Calculated properties

LDA predicts that defect chalcopyrite MgGa2Se4 has a hole mass (harmonic mean over directions) of 0.334 m_e.
r2SCAN gives Cs3NaMoWO8 [P3m1] (remark: doubtful) a hole mass (harmonic mean over directions) of 4.153 m_e.
PBEsol gives MgAg2GeS4 [I-4] a hole mass (harmonic mean over directions) of 0.579 m_e, a shear modulus (Hill average) of 17.32 GPa, a Young's modulus (Hill average) of 47.68 GPa, an elastic constant C11 of 78.88 GPa and an elastic constant C12 of 57.72 GPa.
r²SCAN+D3(BJ)-ATM gives Mg2Ta2O7 [Fd-3m] a hole mass (harmonic mean over directions) of 1.647 m_e.
SCAN predicts that LaInS2 [R-3m] has a hole mass (harmonic mean over directions) of 0.353 m_e.
r²SCAN+rVV10 predicts that CsLaPbF6 [P3] (remark: doubtful) has a hole mass (harmonic mean over directions) of 3.183 m_e.
PBEsol gives Cd4SnSiO8 [I-4] a hole mass (harmonic mean over directions) of 3.017 m_e, a shear modulus (Hill average) of 10.28 GPa, a Young's modulus (Hill average) of 29.26 GPa, an elastic constant C11 of 69.93 GPa and an elastic constant C12 of 65.45 GPa.
r2SCAN gives HfSiS4 [I41/amd] a hole mass (harmonic mean over directions) of 0.972 m_e.
SCAN predicts that MgZrIrTl [F-43m] has a hole mass (harmonic mean over directions) of 0.480 m_e.
r2SCAN predicts that Ba2H2BrCl3 [Pm] (remark: doubtful) has a hole mass (harmonic mean over directions) of 1.590 m_e.
HSE06 predicts that Cs2Na3H5 [C2/m] (remark: doubtful) has a hole mass (harmonic mean over directions) of 1.586 m_e.
LDA predicts that Cd5MgS4Se2 [Pmm2] has a hole mass (harmonic mean over directions) of 0.279 m_e.
MN15-L gives Cs3SO4Br [P-43m] (remark: doubtful) a hole mass (harmonic mean over directions) of 8.089 m_e.
HLE16 gives BaSe3 [P4/mbm] a hole mass (harmonic mean over directions) of 1.120 m_e.
r²SCAN+rVV10 gives LiTlHfF6 [P312] a hole mass (harmonic mean over directions) of 1.428 m_e.
HSE06 predicts that K2TlGaSe6 [Cm] has a hole mass (harmonic mean over directions) of 0.487 m_e.